Calculated properties

Pb4Te3Se [Pmmm] by SevenNet-0 (machine-learned potential) → bulk modulus K 39 GPa
Cd8SSe4Te3 [P3m1], Au atom occupying a Cd lattice site (AuCd) (site 7 of 8), 4.17% Au by GGA-PBE → unit-cell parameter a 4.452 Å, lattice constant c 29.34 Å, avg. dopant–NN distance (4 neighbors) 2.667 Å, relative change in volume per atom -0.611 %
WZ AlAs, (11-20) surface, 6.0 Å film by GGA-PBEsol → E_surf 0.78 J m⁻²
Cd2SSe [P3m1], (11-20) surface, 8.6 Å film by PBE+D3(BJ) → electron affinity (EA) 4.30 eV
Ga2AsSb [P3m1], neutral Ga self-interstitial (Ga_i), 36-atom cell by optB88-vdW → density of states within about 0.4 eV of the Fermi energy 0.177 states/eV per atom
SnSi2CGe2 [Imm2], (010) surface, 3.8 Å film by GGA-PBEsol → work function φ 4.57 eV
ZrCo6Si4Ge2 [P3m1] by r2SCAN+rVV10 (remark: doubtful: it includes the strain energy of another functional's geometry) → ZrCo6Ge6–ZrCo6Si6 mixing energy (P6/mmm endmembers as reference) -3.516 meV atom⁻¹
TiSn3S7Se [Cm] by LDA → computed E_gap 0.34 eV